Simulation summary

When a Pt-on-Al substitution in wurtzite AlN (space group P6₃mc) (charge +1, spin 1, about C3v symmetry, nucleus: Al with 4 N at 1.87 to 1.91 Å, 2.99 Å from the atom with the most spin, mean of 3 alike) is calculated with DD-PBE0 on HSE06 geometries (remark: the sign means little, as η is near 1), the quadrupole coupling constant CQ(²⁷Al) is -4.70 MHz.